Computed values

Diffusion of interstitial Si in IGZO (ordered crystalline, charge state +4) was studied in HSE (remark: In r2SCAN a form with the displaced host atom further from the guest, or the host further rearranged, lies up to 0.4 eV below the lowest compact form; this method missed its lab check), where its diffusion barrier along [0 1 0] equals 1.94 eV.
The point defect V_Te in Cd3Te2Se [Cc] (site 4a at 0.38 0.25 0.64) was studied in HSE (remark: further charges may be stable), where its charge-state transition level (2+/0) referenced to the VBM equals 1.03 eV and its charge-state transition level (2+/0) under the CBM equals 0.44 eV.
Ba2VO4(010) surface [P21/c] (terminated by half a plane of Ba2O2, with Ba beneath) was studied in r2SCAN+U (remark: The ionisation energy lies outside the usual range, so it may be wrong), where its out-of-plane displacement of outer barium atoms (positive away from the slab centre) equals -0.17 Å and its out-of-plane displacement of outer oxygen atoms (positive away from the slab centre) equals -0.32 Å.
Within r²SCAN, the (10-11) surface of SrIrTeO6 [P312] (ending in O over O and Te and, on the other side, ending in 2 O over Ir) is found to have a surface energy γ̄ (mean of top and bottom surfaces) of 0.90 J m⁻² and a mean surface stress (f_xx + f_yy)/2 (tension positive) of 0.9 N/m.
Within r²SCAN, gadolinium titanate(111) surface [C2/m] (O-terminated, with GdO beneath) is found to have a surface energy γ of 1.00 J m⁻².
Ta2Ni3S8(010) surface [Pbam] (S-terminated, with Ni and S beneath, from the bulk band edges) was studied in HSE, where its IP equals 6.30 eV.
Within r²SCAN, dilute-limit In incorporation in C49 titanium disilicide (remark: it replaces Si) is found to have a heat of solution ΔH_sol at the solubility limit of 1.15 eV and a change in volume on solute incorporation of 9.6 Å³ per solute atom.
Within r2SCAN+rVV10 with HSE06 band edges, Sr on Y's site in Sr2YAlTe5 [Cmc21] (remark: further charges may be stable) is found to have a charge-state transition level (0/1-) referenced to the VBM of 0.18 eV and a charge-state transition level (0/1-) under the CBM of 1.58 eV.
Mn4As3(001) surface [C2/m] (terminated by half a plane of Mn, with Mn and As beneath) was studied in r²SCAN, where its electron work function equals 3.91 eV.
The point defect Li_Mg in MgGa2SiN4 [I-42m] (in the growth that favours it most) was studied in r2SCAN with HSE06 band edges (remark: further charges may be stable), where its formation energy at the VBM for charge state 0 equals 2.01 eV and its formation energy at the VBM for charge state -1 equals 3.06 eV.
Within HSE, the (211) surface of Na4Ga3Ge3O12Br [P-43n] (ending in half a plane of O over O, half a plane of Na, NaGaGeO (out of NaGaGeO2) and 2 O, from the bulk band edges) is found to have an E_vac − E_CBM of 3.38 eV.
Ba2TiSe4(010) surface [P21/m] (Se-terminated, with Ba2TiSe2 beneath, from the bulk band edges) was studied in HSE, where its E_vac − E_CBM equals 3.41 eV.
Cs3HgCl5(001) surface [Pnma] (Cl-terminated, with Cs beneath) was studied in r2SCAN+rVV10, where its height of occupied surface states above the valence-band maximum (VBM) equals 0.11 eV and its scalar surface stress ½ Tr f (positive if tensile) equals 0.1 N/m.
Within r²SCAN, Pd5SnSi(100) surface [P4/mmm] (Pd2Sn-terminated, with Pd3Si beneath) is found to have an electron work function of 4.24 eV.
A self-trapped hole (STH) in PNF2 [Cmc21] was studied in r2SCAN+rVV10, where its polaron stabilization energy equals 0.67 eV, its E_t − E_v equals 1.77 eV and its lattice deformation energy equals 1.10 eV.
Within HSE, the (0001) surface of PbZrO3 [R-3] (ending in Pb over 3 O, from the bulk band edges) is found to have an IP of 5.12 eV.